Relaxed structures from a DFT study of Nb on Sn's site next to a vacancy of Sn in SnO2 (P42/mnm)

They can include metastable forms, forms that only their symmetry keeps from distorting, and reference structures, such as a clean host or a free molecule. Many lattices were held, and may come from another functional. Learned potentials proposed many of the starting structures, and made any amorphous part.

A supercell with the defect (1 Nb, 80 O and 38 Sn atoms, charge -2, net moment 1 μB), relaxed in HSE06:
119
Lattice="9.5191 -4.7596 -6.4013 -4.7596 -9.5191 6.4013 -9.5191 4.7596 -6.4013" pbc="T T T"
O 0.841 -1.152 -11.399
O 1.485 -3.334 -9.594
O -1.503 -1.521 -9.582
O -3.326 1.491 -9.59
O -3.85 -5.707 -7.998
O -0.916 -3.872 -7.982
O 3.841 -3.856 -8.023
Sn -2.367 -2.373 -8.044
Sn 2.388 -2.405 -7.989
O -3.862 -0.916 -7.996
O -5.716 0.931 -7.999
O 0.984 -0.998 -7.728
Nb -0.006 -0.005 -6.586
O -3.276 -8.089 -6.41
O -1.462 -6.234 -6.381
O 3.301 -6.208 -6.406
Sn 0.003 -4.788 -6.397
Sn -4.763 -4.749 -6.412
Sn 4.75 -4.739 -6.394
O 1.505 -3.378 -6.389
O -3.295 -3.294 -6.424
O 6.161 -3.26 -6.435
O -6.215 -1.455 -6.398
O -1.448 -1.445 -6.401
Sn -4.756 0.002 -6.415
O -8.071 1.467 -6.381
O -3.367 1.506 -6.398
O -5.718 -8.53 -4.932
O -0.899 -8.596 -4.817
O 3.829 -8.593 -4.804
Sn -7.097 -7.17 -4.81
Sn -2.415 -7.164 -4.764
Sn 2.39 -7.134 -4.799
Sn 7.173 -7.091 -4.759
O -3.84 -5.655 -4.819
O 0.939 -5.683 -4.796
O 5.654 -5.667 -4.808
O -5.672 -3.821 -4.8
O -0.899 -3.821 -4.813
O 3.818 -3.828 -4.785
Sn -7.136 -2.384 -4.802
Sn -2.368 -2.387 -4.817
Sn 2.358 -2.363 -4.806
O -8.592 -0.93 -4.799
O -3.825 -0.93 -4.814
O 0.907 -0.916 -4.839
O -5.67 0.88 -4.792
Sn -7.074 2.327 -4.781
O -1.475 -10.973 -3.198
Sn -0.016 -9.503 -3.205
Sn 4.756 -9.534 -3.207
O 1.457 -8.051 -3.2
O 6.174 -8.117 -3.209
O -3.223 -8.046 -3.202
O -6.234 -6.186 -3.19
O -1.414 -6.168 -3.202
O 3.304 -6.207 -3.198
Sn -9.516 -4.765 -3.208
Sn -4.753 -4.773 -3.202
Sn 0.01 -4.75 -3.198
Sn 4.766 -4.739 -3.198
O -8.058 -3.304 -3.203
O -3.296 -3.305 -3.205
O 1.445 -3.283 -3.191
O -10.978 -1.469 -3.207
O -6.208 -1.461 -3.204
O -1.467 -1.464 -3.207
Sn -9.531 0.008 -3.2
Sn -4.728 -0.029 -3.197
Sn -0.001 -0.005 -3.245
O -3.309 1.455 -3.218
Sn 2.367 -11.885 -1.615
O 0.919 -10.437 -1.628
O -0.894 -8.604 -1.579
O 3.831 -8.591 -1.607
Sn -2.397 -7.17 -1.644
Sn -7.147 -7.118 -1.605
Sn 2.385 -7.135 -1.601
O -8.601 -5.666 -1.604
O -3.837 -5.664 -1.587
O 0.946 -5.664 -1.586
O -10.431 -3.84 -1.602
O -5.667 -3.814 -1.607
O -0.908 -3.828 -1.591
Sn -11.896 -2.389 -1.593
Sn -7.133 -2.38 -1.603
Sn -2.378 -2.391 -1.589
Sn 2.353 -2.345 -1.589
O -8.6 -0.946 -1.61
O -3.837 -0.932 -1.591
O 0.895 -0.894 -1.6
O -5.744 -8.528 -1.324
Sn 4.668 -14.185 -0.005
O -1.393 -11.03 0.01
O 3.258 -10.91 -0.037
Sn 0.024 -9.544 0.001
O -3.311 -8.09 0
O 1.465 -8.063 0
O -10.949 -6.238 0.01
O -1.465 -6.239 -0.021
O -6.266 -6.144 0.003
Sn -9.504 -4.764 0.005
Sn -0.015 -4.776 0.004
Sn -4.754 -4.742 0.002
O -8.053 -3.299 -0.001
O -3.293 -3.293 0.028
O -1.464 -1.46 -0.02
O 0.947 -10.443 1.608
O -5.669 -8.611 1.558
O -0.917 -8.607 1.591
Sn -7.119 -7.154 1.582
Sn -2.385 -7.152 1.584
O -8.598 -5.69 1.614
O -3.859 -5.715 1.585
O -0.93 -3.87 1.591
O -1.471 -10.963 3.205
O -3.29 -8.07 3.192
O -6.227 -6.208 3.184
O -5.704 -8.57 4.728
